DFT results

tetragonal LiSrCaFeN2 [P4_2/m] by DFT-r2SCAN -> degree of spin polarisation of a current flowing in the best direction 0.0 %, max. AM spin splitting 0.00 eV, average altermagnetic (AM) splitting of opposite-spin bands 0.000 eV, E(lowest non-altermagnetic order) − E(lowest altermagnetic order) -1.4 meV per magnetic atom
spinel ZnFe2O4 [Fd-3m] by r²SCAN+U -> degree of spin polarisation of a current flowing in the best direction 0.0 %, max. AM spin splitting 0.00 eV, average altermagnetic (AM) splitting of opposite-spin bands 0.000 eV, E(lowest non-altermagnetic order) − E(lowest altermagnetic order) -14.8 meV per magnetic atom
hexagonal KCrH3 [P6_3/mmc] by DFT-r2SCAN -> degree of spin polarisation of a current flowing in the best direction 0.0 %, max. AM spin splitting 0.00 eV, average altermagnetic (AM) splitting of opposite-spin bands 0.000 eV, E(lowest non-altermagnetic order) − E(lowest altermagnetic order) -364.7 meV per magnetic atom
monoclinic Cu2(CO3)Br2 [P2/c] by r²SCAN+rVV10 -> degree of spin polarisation of a current flowing in the best direction 0.0 %, max. AM spin splitting 0.00 eV, average altermagnetic (AM) splitting of opposite-spin bands 0.000 eV, E(lowest non-altermagnetic order) − E(lowest altermagnetic order) -11.1 meV per magnetic atom